First-principles data

reaction Ru(acac)3(g) + 9 H2O(g) → Ru(s) + 15 CO(g) + 39/2 H2(g), acac: acetylacetonate by optB88-vdW//rev-vdW-DF2 (remark: this method missed its lab check, putting depositions too far uphill) → reaction energy without zero-point or thermal corrections 23.06 eV, free energy of reaction, ΔG$_r$, at 200 °C and a partial pressure of 1 bar for each gas 2.51 eV, free energy of reaction, ΔG$_r$, at 300 °C and a partial pressure of 1 bar for each gas -0.82 eV, free energy of reaction, ΔG$_r$, at 400 °C and a partial pressure of 1 bar for each gas -4.17 eV
the reaction Rh(Me-amd)(CO)2(g) + 2 NH3(g) → Rh(s) + 4 HCN(g) + 2 CO(g) + 11/2 H2(g), Me-amd: N,N'-dimethylacetamidinate by RPBE//rev-vdW-DF2 (remark: this method missed its lab check, putting depositions too far uphill) → reaction energy without zero-point or thermal corrections 8.42 eV, free energy of reaction, ΔG$_r$, at 200 °C and a partial pressure of 1 bar for each gas 1.47 eV, free energy of reaction, ΔG$_r$, at 300 °C and a partial pressure of 1 bar for each gas 0.33 eV, free energy of reaction, ΔG$_r$, at 400 °C and a partial pressure of 1 bar for each gas -0.82 eV
the reaction MoCl4(g) + 4 SiH(CH3)3(g) → Mo(s) + 4 SiCl(CH3)3(g) + 2 H2(g) by RPBE//rev-vdW-DF2 (remark: this method missed its lab check, putting depositions too far uphill) → reaction energy without zero-point or thermal corrections -2.88 eV, free energy of reaction, ΔG$_r$, at 200 °C and a partial pressure of 1 bar for each gas -3.18 eV, free energy of reaction, ΔG$_r$, at 300 °C and a partial pressure of 1 bar for each gas -3.23 eV, free energy of reaction, ΔG$_r$, at 400 °C and a partial pressure of 1 bar for each gas -3.29 eV